crystal; space group; case; functional; remark; result
Zn₃GeS₄; Pmm2, No. 25; -; N12; -; directionally averaged hole effective mass (harmonic mean) 0.911 m₀
Ru3Ge; Pm-3m; -; HSE06; -; mean atomic volume 14.1 A^3/atom
Sr₃Al₃Si₂NbO₁₄; P321, No. 150; -; r²SCAN; -; "Hill shear modulus 56.51 GPa; VRH Young's modulus 144.2 GPa; C11 164.9 GPa; C12 65.08 GPa; C13 76.34 GPa"
SnZnPb₂Te₄; P2/m, No. 10; cell parameters taken from Pb₂CdSnTe₄; N12; -; density of states within about 0.2 eV of the Fermi energy 0.157 states/eV per atom
SnGeBi4Te8; Cm; +1.5% uniaxial strain along [010]; rev-vdW-DF2; -; "energy difference ΔE with respect to the unstrained lattice 1.006 meV/atom; applied uniaxial stress (σ > 0 for tension) 0.669 GPa"
Sn₂TaZrS₈; P2/m, No. 10; -; SCAN+rVV10; -; mean atomic volume 22.6 A^3/atom
Au₂Na₂Rb₂SbP; Pm, No. 6; -; LDA; doubtful: it includes the strain energy of another functional's geometry; E_form -0.41 eV/atom
Cd₈Pt; I4/mmm, No. 139; -; GGA-PBEsol; doubtful: the cell is unstable against strain in DFT; "C11 79.67 GPa; C12 87.70 GPa; C13 64.84 GPa; C33 106.3 GPa; C44 -4.61 GPa"
C₃H₅AuClN; P2₁/m, No. 11; P = 4 GPa; r2SCAN+D3(BJ); -; directionally averaged hole effective mass (harmonic mean) 1.953 m₀
C₁₀H₂₀N₆NiO₈S₂; P1̄, No. 2; P = 1 GPa; rVV10; without LO-TO splitting; top zone-centre optical mode 3218 1/cm
Hf3ZrCN2; R3m; -; PET-OMAD-S (machine-learned potential); without LO-TO splitting; top zone-centre optical mode 600 1/cm
PtCoGeSi; Pmc2₁, No. 26; +1.8% shear deformation between [001] and [100]; PET-OMat-S (machine-learned potential); -; "energy difference ΔE with respect to the unstrained lattice 1.330 meV/atom; shear component of the stress tensor 1.700 GPa"